LiVPtHg [F-43m, no. 216]
functional: TM
volume per atom: 15.0 Å³ per atom

Sr2HfRhO6 [Fm-3m, no. 225], at 10 GPa
functional: LAK
N(E) within ~0.2 eV of EF: 0.496 states/eV per atom

Hf3Zr3PdSb2 [P-62m, no. 189]
functional: HSE06 hybrid DFT
calculated bandgap: 0.00 eV

MgAu5 [P-62m, no. 189]
functional: DFT-LDA
remark: doubtful: it includes the strain energy of another functional's geometry
formation enthalpy: -0.25 eV atom⁻¹

CrNi [Pm-3m, no. 221]
functional: r²SCAN-L
maximum site-projected spin moment: 2.937 μ_B

LiS [P63/mmc], +1.5% biaxial strain in the (0001) plane
functional: MN15
calculated bandgap: 4.48 eV

PdAu2In4 [R-3m, no. 166]
functional: N12
calculated bandgap: 0.00 eV

pyrochlore Y2Mo2O7, +1.6% uniaxial strain along [001]
functional: optPBE-vdW
total magnetic moment per atom: 0.36 μB per atom

Mn3Ge [P63/mmc, no. 194], +2.4% uniaxial strain along [1-100], other dimensions held
functional: GGA-PBEsol
total magnetic moment per atom: 1.15 μB per atom
lab value: unstrained Mn3Ge (D0_22, I4/mmm): saturation moment per atom = 0.23 μB (298 K, composition Mn3.4Ge)

FeCu12In3 [P4/mmm], +1.5% uniaxial strain along [100]
functional: HSE06 hybrid DFT
remark: doubtful: the run may have ended in a false, metastable or unconverged electronic or spin state
N(E) within ~0.4 eV of EF: 0.257 states/eV per atom
near-EF spin polarization: -14.55 %
maximum site-projected spin moment: 3.053 μ_B

LaPd2Al2 [P4/nmm], +0.5% biaxial strain in the (001) plane
functional: PET-OMAD-S (machine-learned potential)
lowest zone-center optical phonon frequency (negative if imaginary): 54.89 1/cm

YFe2GeP [I4mm, no. 107]
functional: HSE06 hybrid DFT
calculated bandgap: 0.00 eV

LiGeBiTe3 [P3m1, no. 156]
functional: DFT-LDA
Debye temperature (elastic): 207.4 K

Ba6Re2N6O [R-3], +1.6% biaxial strain in the (0001) plane, other dimensions held
functional: PET-OMat-S (machine-learned potential)
strain energy per atom: 4.764 meV per atom
average in-plane stress (tensile positive): 1.969 GPa

AgHf2N3 [P-3m1, no. 164]
functional: GGA-PBEsol
CBM effective mass: 0.61 mₑ

RuAl5 [P-3m1, no. 164]
functional: GGA-PBEsol
calculated bandgap: 0.00 eV